| Compound | System | Theory | Remark | κ$_{lat}$(300 K) at a defect concentration of 1×10²¹ cm⁻³ [W/(m·K)] |
|---|---|---|---|---|
| 4H-carborundum | Si-site Pt (Pt$_\text{Si}$), polytype 4H, Si h-site, defect charge -1, spin 2S = 3, no carrier-phonon scattering, orientational average | HSE06 (partly with r2SCAN force constants) + T-matrix and Boltzmann transport | the same calculation in r2SCAN missed its lab check on dopants that give free carriers; the defect's scattering is probably a little low; leaves out scattering by the defect's spin or reorientation; rough, as it's largely extrapolated to long waves; from a small supercell, whose images affect the defect strongly | 37.3 |